Relaxed structures from a DFT study of Zn on Al's site near the interface of amorphous Al2O3 on amorphous InGaZn4O7

They can include metastable forms and reference structures, such as a clean host or a free molecule. Learned potentials proposed many of the starting structures, and made any amorphous part.

A periodic cell (Al51Ga11In11O155Zn45, charge -1), relaxed in r2SCAN:
273
Lattice="11 0 0 0 11 0 0 0 25.5228" pbc="T T T"
O 2.163 0.352 0.12
Al 3.589 1.405 0.061
Zn 3.45 4.414 0.138
Zn 0.52 1.354 0.219
O 5.397 4.043 0.272
O 8.649 7.746 0.336
Al 10.644 4.603 0.388
Zn 2.249 7.004 0.428
Zn 10.567 7.936 0.446
Zn 5.155 8.633 0.377
In 7.547 5.87 0.524
Ga 6.563 0.515 0.594
O 6.857 9.75 0.711
O 3.23 8.861 0.812
Zn 8.57 2.378 1.393
O 2.938 5.635 1.527
O 6.042 7.178 1.472
O 3.961 1.903 1.717
O 10.381 1.622 1.852
O 7.749 4.101 2.046
O 0.882 7.669 2.103
O 6.837 1.459 2.163
O 10.786 4.539 2.195
In 7.744 8.475 2.161
In 5.682 3.281 2.3
Zn 4.467 6.543 2.39
Zn 1.294 5.765 2.635
Zn 2.382 8.942 2.646
Zn 10.709 10.983 2.837
O 8.778 6.784 2.911
O 9.518 9.484 2.975
Ga 3.038 0.988 3.054
O 1.663 10.71 3.086
Zn 0.312 2.825 3.175
O 4.843 4.922 3.379
Zn 10.446 7.761 3.524
O 3.793 7.928 3.649
In 8.941 4.861 3.665
O 6.939 9.611 3.71
O 4.393 0.008 3.822
O 2.144 2.47 3.802
Zn 6.309 0.64 3.858
O 5.433 2.537 4.422
O 1.914 5.478 4.491
Zn 5.251 8.985 4.461
Ga 8.651 10.048 4.635
O 10.185 3.376 4.733
In 3.412 3.871 4.691
O 10.299 0.203 4.845
O 0.905 8.381 4.84
Zn 5.723 5.795 4.876
Zn 2.593 7.306 5.083
O 9.954 6.28 5.24
Zn 1.032 10.334 5.213
O 7.534 5.015 5.283
O 7.666 0.48 5.373
O 6.369 7.41 5.616
Zn 4.313 0.59 5.687
In 0.367 4.813 5.814
O 8.933 8.676 5.845
Zn 9.438 1.623 5.915
Ga 8.152 6.879 5.921
O 4.627 4.692 6.131
O 2.463 0.269 6.182
In 6.448 3.272 6.186
O 5.028 9.79 6.23
In 10.774 7.937 6.609
O 1.845 3.579 6.681
O 3.276 7.728 6.836
Zn 6.641 10.812 6.908
Zn 1.525 1.653 7.029
O 5.416 1.483 7.062
O 8.21 2.504 7.151
Zn 5.372 8.168 7.255
Zn 2.882 9.62 7.373
O 0.617 6.172 7.501
O 0.814 9.498 7.456
O 10.719 1.498 7.612
O 8.717 6.895 7.774
Zn 4.683 5.131 8.007
O 6.253 4.052 8.23
Zn 2.38 6.808 8.241
O 6.755 9.628 8.429
Zn 9.711 2.883 8.543
Ga 1.986 3.843 8.538
Zn 4.244 1.188 8.576
O 5.589 6.775 8.558
Zn 0.063 10.836 8.613
Zn 6.991 2.344 8.77
Zn 7.307 5.643 8.843
O 2.582 2.126 8.903
Zn 10.243 5.739 8.946
O 3.866 10.305 8.934
O 3.125 5.12 9.164
In 8.344 8.515 9.151
O 8.797 4.484 9.347
O 0.399 3.994 9.421
O 9.524 10.148 9.682
O 5.696 1.396 9.936
O 2.399 7.715 9.884
O 8.559 2.046 10.063
Zn 5.699 10.234 10.071
O 1.178 10.969 10.237
O 10.432 7.15 10.265
O 7.525 7.094 10.441
Zn 5.521 7.289 10.409
In 2.855 9.609 10.686
Ga 8.568 0.38 10.816
In 2.149 1.695 10.971
Ga 1.081 7.261 11.047
Ga 8.417 3.679 11.089
Zn 3.471 5.104 11.229
O 6.602 3.907 11.348
O 4.777 8.853 11.269
O 7.18 10.374 11.345
Ga 5.42 2.473 11.386
Zn 0.392 4.392 11.365
Zn 10.794 9.996 11.376
O 3.716 3.18 11.543
Zn 8.978 6.957 11.737
O 3.472 0.309 11.828
O 9.591 4.933 11.836
O 4.944 6.135 11.947
O 1.685 5.757 12.03
O 1.183 8.818 12.024
O 9.796 0.432 12.171
O 0.731 2.659 12.159
O 9.37 8.664 12.642
Zn 6.485 5.316 12.765
O 8.443 2.621 12.873
Zn 4.741 7.829 12.987
Zn 7.709 9.58 13.015
O 5.634 1.612 13.127
Ga 10.18 1.986 13.134
Al 4.123 0.514 13.423
O 8.005 6.252 13.622
Zn 10.992 8.59 13.648
Zn 9.643 5.265 13.78
O 2.987 7.503 13.823
Zn 4.316 3.249 14.01
Al 1.957 6.053 13.968
Ga 7.11 2.409 14.111
Zn 1.587 2.66 14.098
O 6.339 8.309 14.12
O 2.731 4.418 14.161
O 0.165 6.679 14.159
O 3.202 1.641 14.311
O 6.198 4.07 14.305
O 4.225 9.96 14.337
O 0.207 1.224 14.411
O 10.506 3.708 14.358
O 7.203 10.622 14.613
O 1.234 9.577 14.805
Al 2.855 8.873 14.904
Al 7.6 7.335 14.991
Al 5.782 9.745 15.276
Al 0.373 10.951 15.52
O 7.77 1.864 15.772
O 4.35 5.696 15.94
O 1.731 5.95 15.884
O 9.099 7.825 15.881
Al 8.12 0.156 15.992
Al 2.932 4.449 16.05
Al 5.894 4.763 16.022
Al 0.111 6.726 15.993
O 9.72 10.418 15.969
O 4.608 3.244 16.11
Al 10.752 3.775 16.075
O 1.488 3.215 16.178
O 6.877 6.357 16.247
O 10.063 5.404 16.548
O 3.205 8.324 16.53
O 5.316 0.145 16.567
O 6.395 8.882 16.703
O 7.384 4.147 16.937
O 0.993 0.398 17.03
Al 9.776 8.993 17.027
Al 4.857 1.794 17.081
O 0.359 8.161 17.077
O 9.864 2.821 17.19
Al 1.623 1.921 17.403
Al 3.599 6.449 17.393
Al 7.959 2.555 17.504
Al 8.482 5.415 17.49
O 7.723 10.946 17.726
O 3.04 4.707 17.828
Al 6.424 7.455 17.812
Al 1.978 8.575 17.796
O 3.289 1.55 17.897
Al 6.048 10.251 18.022
O 6.154 2.365 18.206
O 5.098 6.425 18.396
O 7.812 6.644 18.598
O 2.531 7.146 18.617
O 9.616 9.5 18.747
O 1.075 2.849 18.794
O 2.446 9.903 18.816
O 8.773 1.874 19.041
Al 10.192 3.05 19.044
O 9.127 4.523 19.007
O 5.805 8.783 19.026
Al 3.352 0.37 19.216
Al 8.786 0.126 19.311
Al 2.428 4.026 19.288
O 5.094 0.168 19.363
Al 5.685 3.145 19.715
O 3.868 3.177 20.043
O 1.22 5.186 20.005
O 0.826 8.237 20.044
Al 10.095 8.375 20.048
O 6.463 4.717 20.088
Al 5.239 6 20.118
Al 8.239 5.531 20.18
Al 2.082 6.781 20.296
O 7.533 10.559 20.411
O 9.453 6.833 20.481
Al 1.827 9.624 20.544
Al 5.042 8.768 20.612
O 2.412 0.354 20.729
O 3.62 5.725 20.698
O 10.627 3.087 20.832
Al 6.118 0.44 21.005
O 9.772 0.462 21.023
O 3.235 8.524 21.029
O 5.781 2.157 21.15
O 5.824 7.28 21.201
Al 0.663 4.36 21.43
O 9.557 8.995 21.585
O 5.209 10.102 21.731
Al 4.099 2.74 21.856
Al 10.505 1.735 21.956
Al 8.541 10.445 21.963
O 2.253 3.704 22.074
O 8.464 5.386 22.064
O 1.81 6.648 22.129
Al 9.038 7.192 22.225
O 1.081 9.862 22.247
Al 2.247 0.369 22.53
Al 3.312 5.423 22.542
O 7.114 0.493 22.696
O 3.843 1.204 22.743
O 4.643 4.179 22.814
Al 2.895 8.121 22.82
O 0.985 1.591 22.994
O 10.955 4.737 23.008
O 7.646 7.954 22.959
O 9.374 2.443 23.086
O 4.178 6.936 23.143
Al 5.957 7.381 23.131
Al 8.964 4.218 23.319
O 10.435 7.466 23.33
Al 10.677 9.289 23.284
Al 4.876 10.56 23.442
Al 7.836 1.786 23.647
O 7.229 3.428 23.594
O 3.143 9.928 23.559
O 9.223 10.293 23.63
Al 0.814 6.331 23.699
Al 1.597 3.359 23.818
O 5.585 8.971 24.047
Al 5.861 4.346 24.081
O 2.307 5.145 24.109
O 6.391 6.008 24.253
O 1.915 7.865 24.283
Zn 7.899 9.098 24.546
O 2.997 2.779 24.761
O 5.045 0.538 25.021
O 9.067 4.674 25.102
O 0.3 9.572 25.055
Al 2.104 9.612 25.091
O 0.459 3.209 25.231
O 7.963 1.399 25.339
O 0.35 6.141 25.475

A periodic cell (Al51Ga11In11O155Zn45, charge -1), relaxed in HSE06:
273
Lattice="11 0 0 0 11 0 0 0 25.5228" pbc="T T T"
Al 3.589 1.365 0.012
Zn 3.519 4.416 0.047
Zn 0.519 1.333 0.173
O 5.511 4.121 0.192
Al 10.648 4.565 0.315
O 8.604 7.622 0.343
Zn 2.23 6.985 0.353
Zn 10.542 7.906 0.415
Zn 5.111 8.626 0.373
In 7.479 5.745 0.457
Ga 6.566 0.483 0.591
O 3.187 8.837 0.751
O 6.812 9.712 0.789
Zn 8.58 2.372 1.33
O 2.949 5.623 1.446
O 6.031 7.116 1.414
O 3.947 1.902 1.666
O 10.397 1.611 1.811
O 7.763 4.103 2.023
O 6.835 1.466 2.128
O 10.795 4.525 2.124
O 0.861 7.637 2.078
In 7.708 8.386 2.184
In 5.7 3.276 2.267
Zn 4.442 6.533 2.36
Zn 1.308 5.736 2.578
Zn 2.355 8.932 2.587
Zn 10.699 10.972 2.809
O 9.491 9.479 2.924
Ga 3.044 0.995 3.027
O 8.769 6.797 3.023
O 1.669 10.716 3.033
Zn 0.318 2.829 3.135
O 4.842 4.909 3.33
Zn 10.447 7.785 3.52
O 3.779 7.93 3.611
In 8.953 4.845 3.656
O 6.929 9.587 3.687
O 4.391 0.045 3.826
Zn 6.305 0.664 3.848
O 2.166 2.479 3.776
O 5.492 2.569 4.375
Zn 5.251 8.968 4.443
O 1.923 5.463 4.456
In 3.43 3.874 4.642
Ga 8.633 10.024 4.594
O 10.207 3.39 4.69
O 10.281 0.186 4.811
Zn 5.748 5.74 4.85
O 0.891 8.372 4.839
Zn 2.585 7.31 5.06
Zn 0.996 10.318 5.214
O 7.546 4.982 5.264
O 9.965 6.237 5.277
O 7.664 0.452 5.352
O 6.363 7.37 5.592
Zn 4.257 0.515 5.708
In 0.391 4.801 5.795
O 8.944 8.645 5.783
Zn 9.422 1.573 5.928
Ga 8.155 6.864 5.881
O 4.62 4.665 6.101
O 2.41 0.233 6.204
In 6.446 3.241 6.177
O 5.047 9.759 6.21
In 10.754 7.896 6.599
O 1.819 3.572 6.702
O 3.246 7.723 6.832
Zn 6.619 10.815 6.894
O 5.371 1.474 7.027
Zn 1.519 1.652 7.059
O 8.19 2.468 7.151
Zn 5.331 8.127 7.217
Zn 2.804 9.594 7.421
O 0.612 6.153 7.5
O 0.755 9.455 7.469
O 10.703 1.47 7.62
O 8.709 6.923 7.754
Zn 4.69 5.129 7.983
O 6.263 4.059 8.194
Zn 2.356 6.803 8.256
O 6.761 9.681 8.45
Zn 4.241 1.184 8.581
Zn 9.702 2.861 8.558
Ga 1.978 3.843 8.553
O 5.595 6.775 8.553
Zn 0.044 10.808 8.636
Zn 6.99 2.374 8.794
Zn 7.325 5.65 8.817
O 2.571 2.127 8.919
O 3.839 10.305 8.931
Zn 10.262 5.73 8.974
O 3.134 5.117 9.148
In 8.313 8.528 9.118
O 8.798 4.479 9.353
O 0.405 3.994 9.45
O 9.507 10.122 9.701
O 5.687 1.412 9.939
O 2.396 7.731 9.89
O 8.554 2.048 10.082
Zn 5.709 10.251 10.097
O 10.474 7.114 10.307
O 1.179 10.96 10.252
O 7.544 7.116 10.425
Zn 5.537 7.287 10.413
In 2.858 9.617 10.694
Ga 8.573 0.376 10.824
In 2.145 1.688 10.985
Ga 8.424 3.682 11.108
Ga 1.114 7.262 11.084
Zn 3.487 5.099 11.242
O 4.775 8.857 11.259
Ga 5.416 2.467 11.407
O 6.609 3.893 11.37
Zn 0.407 4.403 11.402
Zn 10.79 9.97 11.395
O 7.179 10.406 11.386
O 3.717 3.175 11.533
Zn 8.992 6.969 11.731
O 3.475 0.314 11.837
O 9.596 4.926 11.858
O 4.955 6.146 11.959
O 1.719 5.765 12.066
O 1.204 8.819 12.052
O 9.811 0.438 12.159
O 0.743 2.658 12.171
O 9.405 8.663 12.664
Zn 6.481 5.301 12.789
O 8.457 2.622 12.9
Zn 4.736 7.853 12.991
Zn 7.747 9.593 13.038
O 5.637 1.62 13.146
Ga 10.191 1.98 13.13
Al 4.123 0.531 13.432
O 8.004 6.247 13.626
Zn 0.024 8.585 13.695
Zn 9.665 5.284 13.805
O 3.007 7.543 13.883
Al 2.009 6.076 14.024
Ga 7.124 2.405 14.136
Zn 1.578 2.682 14.145
Zn 4.318 3.253 14.068
O 6.34 8.319 14.126
O 2.746 4.439 14.219
O 0.219 6.673 14.225
O 3.2 1.659 14.307
O 6.197 4.058 14.338
O 0.197 1.238 14.419
O 10.534 3.727 14.387
O 4.233 9.987 14.356
O 7.224 10.621 14.639
O 1.236 9.626 14.848
Al 7.579 7.322 14.99
Al 2.854 8.924 14.955
Al 5.795 9.752 15.276
Al 0.362 10.998 15.563
O 7.786 1.863 15.794
O 9.05 7.831 15.864
Al 8.118 0.16 16.03
O 4.368 5.705 15.98
O 1.821 6.01 15.965
Al 0.182 6.707 16.049
O 9.717 10.421 15.993
Al 10.764 3.767 16.102
Al 2.97 4.454 16.117
Al 5.9 4.761 16.055
O 4.607 3.245 16.161
O 1.508 3.261 16.223
O 6.873 6.347 16.257
O 5.349 0.151 16.574
O 10.093 5.41 16.57
O 3.178 8.418 16.597
O 6.369 8.88 16.712
O 0.926 0.544 17.049
O 7.388 4.131 16.964
Al 9.738 8.964 17.001
Al 4.862 1.779 17.112
O 0.332 8.174 17.076
O 9.864 2.835 17.219
Al 3.534 6.505 17.384
Al 1.657 1.999 17.487
Al 7.979 2.534 17.545
Al 8.504 5.387 17.499
Al 6.438 7.453 17.82
O 7.744 10.963 17.773
O 3.308 1.515 17.925
O 3.08 4.745 17.889
Al 1.913 8.647 17.854
Al 6.08 10.241 18.009
O 6.181 2.321 18.216
O 5.046 6.526 18.412
O 7.801 6.599 18.596
O 2.46 7.197 18.614
O 9.51 9.399 18.715
O 2.173 10.053 18.838
O 1.126 2.957 18.852
O 9.136 4.517 19.021
O 8.812 1.865 19.092
Al 10.231 3.055 19.053
O 5.959 8.802 19.075
Al 8.947 0.106 19.336
Al 3.314 0.334 19.254
O 5.076 0.114 19.361
Al 2.51 4.19 19.427
Al 5.723 3.085 19.719
O 6.451 4.677 20.048
O 1.163 5.304 20.02
O 3.933 3.133 20.059
Al 5.191 5.923 20.068
O 0.736 8.389 20.082
Al 10.01 8.354 20.051
Al 8.194 5.501 20.158
Al 2.05 6.959 20.315
O 10.588 0.324 20.431
Al 1.112 10.161 20.44
O 9.361 6.84 20.515
Al 4.99 8.643 20.544
O 3.562 5.607 20.613
O 7.732 10.725 20.608
O 2.402 0.441 20.765
O 10.615 3.098 20.835
Al 6.095 0.36 20.947
O 3.271 8.352 20.959
O 5.863 2.084 21.145
O 5.807 7.164 21.162
Al 0.638 4.393 21.396
O 9.59 9.092 21.573
O 5.285 9.946 21.665
Al 10.664 1.605 21.766
Al 4.175 2.677 21.833
O 2.243 3.736 22.016
O 8.447 5.31 22.06
O 1.79 6.632 22.115
Al 9.012 7.069 22.244
Al 8.087 9.869 22.184
O 1.001 9.993 22.323
Al 2.331 0.326 22.55
Al 3.281 5.376 22.488
O 3.941 1.149 22.725
Al 2.913 8.104 22.73
O 7.611 8.107 22.717
O 4.665 4.144 22.768
O 6.829 0.275 22.909
O 1.06 1.609 22.942
O 9.349 2.165 22.859
O 10.908 4.707 22.979
Al 5.921 7.344 23.044
O 4.167 6.881 23.122
Al 9.007 4.047 23.233
O 10.377 7.452 23.311
Al 10.599 9.305 23.265
Al 5.031 10.548 23.398
O 7.28 3.278 23.519
O 3.22 9.872 23.486
Al 7.842 1.591 23.592
Al 0.798 6.321 23.655
O 9.05 10.176 23.677
Al 1.627 3.314 23.759
Al 5.955 4.304 23.955
O 2.294 5.117 24.07
O 6.521 5.977 24.071
O 5.667 8.888 24.058
O 1.897 7.865 24.206
O 3.051 2.763 24.706
Zn 7.808 9.002 24.694
O 9.057 4.54 25.044
O 0.26 9.541 25.025
Al 2.086 9.579 24.989
O 5.031 0.449 25.061
O 0.481 3.178 25.166
O 7.979 1.333 25.314
O 0.324 6.124 25.419
O 2.152 0.328 25.514

A periodic cell (Al51Ga11In11O155Zn45, charge -1), relaxed in HSE06:
273
Lattice="11 0 0 0 11 0 0 0 25.5228" pbc="T T T"
Al 3.588 1.397 0.036
O 2.161 0.348 0.093
Zn 3.458 4.408 0.126
Zn 0.529 1.372 0.187
O 5.402 4.034 0.256
O 8.655 7.73 0.342
Al 10.65 4.616 0.366
Zn 2.246 7.007 0.405
Zn 10.574 7.936 0.433
Zn 5.164 8.633 0.356
In 7.549 5.873 0.499
Ga 6.569 0.511 0.569
O 6.872 9.747 0.682
O 3.227 8.859 0.786
Zn 8.571 2.377 1.372
O 2.947 5.646 1.503
O 6.05 7.18 1.454
O 3.964 1.895 1.691
O 10.395 1.634 1.83
O 7.764 4.117 2.027
O 6.835 1.458 2.132
O 0.879 7.67 2.108
In 7.746 8.473 2.143
O 10.797 4.555 2.169
In 5.708 3.288 2.278
Zn 4.468 6.554 2.379
Zn 1.308 5.769 2.62
Zn 2.388 8.947 2.617
Zn 10.696 10.994 2.807
O 8.76 6.801 2.946
O 9.514 9.493 2.948
Ga 3.047 1.006 3.039
O 1.669 10.724 3.069
Zn 0.312 2.847 3.16
O 4.847 4.926 3.349
Zn 10.437 7.778 3.529
O 3.794 7.941 3.641
In 8.941 4.872 3.656
O 6.943 9.623 3.67
O 4.383 0.055 3.849
O 2.164 2.491 3.787
Zn 6.296 0.679 3.859
O 5.508 2.583 4.377
O 1.926 5.481 4.486
Zn 5.292 8.959 4.452
In 3.429 3.89 4.646
Ga 8.641 10.047 4.606
O 10.193 3.407 4.71
O 10.288 0.208 4.817
Zn 5.748 5.751 4.865
O 0.897 8.393 4.86
Zn 2.591 7.327 5.08
Zn 1.03 10.347 5.133
O 9.965 6.277 5.241
O 7.554 5.007 5.283
O 7.668 0.468 5.363
O 6.361 7.388 5.593
Zn 4.243 0.49 5.733
In 0.378 4.82 5.798
O 8.935 8.665 5.797
Zn 9.419 1.593 5.928
Ga 8.15 6.88 5.893
O 4.619 4.669 6.11
O 2.39 0.213 6.226
In 6.441 3.248 6.183
O 5.074 9.762 6.211
In 10.752 7.924 6.602
O 1.802 3.571 6.701
O 3.243 7.733 6.854
Zn 6.628 10.824 6.903
O 5.363 1.476 7.029
Zn 1.503 1.652 7.052
O 8.183 2.479 7.158
Zn 5.316 8.139 7.229
O 0.594 6.159 7.495
Zn 2.756 9.588 7.458
O 10.692 1.47 7.625
O 0.748 9.407 7.574
O 8.705 6.925 7.755
Zn 4.679 5.131 7.991
O 6.252 4.06 8.203
Zn 2.337 6.803 8.262
Ga 1.967 3.838 8.549
O 6.763 9.691 8.462
Zn 4.233 1.181 8.579
Zn 9.695 2.865 8.559
O 5.59 6.777 8.551
Zn 0.027 10.819 8.647
Zn 6.982 2.372 8.795
Zn 7.314 5.652 8.817
O 2.563 2.124 8.916
O 3.834 10.301 8.936
Zn 10.247 5.733 8.967
O 3.12 5.112 9.148
In 8.313 8.53 9.12
O 0.391 3.991 9.442
O 8.787 4.482 9.351
O 9.492 10.13 9.717
O 5.678 1.413 9.937
O 2.413 7.709 9.908
O 8.549 2.048 10.084
Zn 5.702 10.254 10.1
O 10.465 7.114 10.304
O 1.177 10.963 10.256
O 7.536 7.12 10.425
Zn 5.528 7.29 10.408
In 2.853 9.609 10.698
Ga 8.562 0.383 10.841
In 2.146 1.684 10.981
Ga 8.413 3.68 11.102
Ga 1.106 7.255 11.078
Zn 3.478 5.097 11.238
O 4.775 8.856 11.264
Ga 5.409 2.465 11.405
O 6.601 3.889 11.372
Zn 0.388 4.388 11.391
Zn 10.785 9.978 11.385
O 7.156 10.433 11.402
O 3.709 3.171 11.533
Zn 8.984 6.97 11.729
O 3.47 0.307 11.839
O 9.581 4.924 11.851
O 4.954 6.139 11.947
O 1.19 8.817 12.037
O 1.697 5.748 12.054
O 9.807 0.436 12.171
O 0.736 2.647 12.168
O 9.379 8.668 12.657
Zn 6.481 5.307 12.785
O 8.453 2.616 12.9
Zn 4.74 7.837 12.987
Zn 7.718 9.586 13.032
O 5.623 1.621 13.148
Ga 10.187 1.977 13.142
Al 4.117 0.514 13.434
O 8.001 6.257 13.635
Zn 0.004 8.585 13.667
Zn 9.645 5.274 13.793
O 2.991 7.508 13.842
Al 1.971 6.052 13.993
Ga 7.115 2.405 14.128
Zn 1.582 2.666 14.114
Zn 4.319 3.232 14.055
O 6.34 8.316 14.129
O 2.741 4.418 14.185
O 0.181 6.68 14.185
O 3.192 1.636 14.315
O 6.2 4.062 14.325
O 0.195 1.232 14.437
O 10.53 3.724 14.369
O 4.226 9.965 14.354
O 7.209 10.623 14.634
O 1.239 9.589 14.825
Al 2.855 8.877 14.921
Al 7.593 7.338 15.003
Al 5.787 9.748 15.285
Al 0.376 10.96 15.542
O 7.773 1.86 15.791
O 1.744 5.948 15.906
O 9.082 7.834 15.896
Al 8.121 0.155 16.011
Al 5.897 4.76 16.036
O 4.353 5.686 15.953
Al 0.129 6.72 16.011
O 9.724 10.421 15.984
O 4.616 3.237 16.135
Al 10.766 3.785 16.083
Al 2.94 4.446 16.068
O 1.496 3.22 16.195
O 6.871 6.355 16.254
O 3.198 8.318 16.541
O 5.327 0.148 16.581
O 10.067 5.412 16.555
O 6.382 8.877 16.71
O 7.389 4.149 16.939
O 0.993 0.413 17.047
Al 9.774 8.993 17.032
Al 4.872 1.79 17.108
O 0.356 8.158 17.084
O 9.871 2.842 17.195
Al 1.632 1.929 17.419
Al 3.595 6.448 17.395
Al 7.971 2.565 17.511
Al 8.486 5.414 17.494
O 7.729 10.928 17.736
O 3.049 4.706 17.841
Al 6.423 7.451 17.814
Al 1.974 8.568 17.806
O 3.297 1.546 17.908
Al 6.056 10.243 18.027
O 6.167 2.373 18.223
O 5.093 6.434 18.399
O 7.808 6.635 18.599
O 2.528 7.139 18.619
O 9.626 9.501 18.75
O 1.084 2.857 18.804
O 2.45 9.896 18.817
O 8.792 1.865 19.026
Al 10.199 3.054 19.041
O 9.122 4.52 19.01
O 5.821 8.781 19.033
Al 3.36 0.358 19.215
Al 8.793 0.122 19.307
Al 2.438 4.031 19.3
O 5.101 0.162 19.36
Al 5.687 3.151 19.726
O 3.874 3.179 20.049
O 1.223 5.186 20.006
O 0.832 8.237 20.043
Al 10.102 8.381 20.049
O 6.46 4.723 20.093
Al 5.237 6.006 20.116
Al 8.238 5.537 20.174
Al 2.085 6.777 20.294
O 7.542 10.561 20.408
O 9.445 6.846 20.472
Al 1.836 9.62 20.544
Al 5.053 8.774 20.611
O 2.422 0.346 20.723
O 3.621 5.72 20.692
O 10.629 3.091 20.826
Al 6.132 0.442 21.003
O 9.779 0.468 21.017
O 3.247 8.524 21.027
O 5.778 2.154 21.152
O 5.822 7.283 21.201
Al 0.667 4.359 21.424
O 9.557 8.998 21.582
O 5.219 10.11 21.726
Al 10.508 1.741 21.947
Al 4.099 2.734 21.855
Al 8.555 10.458 21.956
O 2.256 3.705 22.065
O 8.477 5.39 22.052
O 1.818 6.645 22.118
Al 9.04 7.193 22.215
O 1.078 9.872 22.233
Al 2.242 0.37 22.518
Al 3.313 5.415 22.532
O 7.138 0.505 22.677
O 3.835 1.202 22.743
O 4.641 4.169 22.814
Al 2.91 8.11 22.807
O 0.986 1.596 22.979
O 10.963 4.74 22.997
O 7.649 7.938 22.963
O 9.381 2.452 23.076
O 4.182 6.921 23.135
Al 5.958 7.376 23.121
Al 8.974 4.225 23.307
O 10.441 7.465 23.31
Al 10.683 9.285 23.267
Al 4.861 10.55 23.431
O 3.138 9.923 23.539
Al 7.844 1.798 23.628
O 7.24 3.438 23.579
O 9.233 10.289 23.62
Al 0.821 6.334 23.68
Al 1.599 3.371 23.805
O 5.571 8.962 24.024
Al 5.866 4.343 24.069
O 2.311 5.146 24.097
O 6.387 6.004 24.248
O 1.919 7.865 24.258
Zn 7.92 9.087 24.535
O 2.985 2.776 24.756
O 5.045 0.526 25.006
O 0.304 9.56 25.036
O 9.073 4.688 25.086
Al 2.103 9.609 25.064
O 0.459 3.224 25.211
O 7.96 1.405 25.315
O 0.358 6.151 25.456
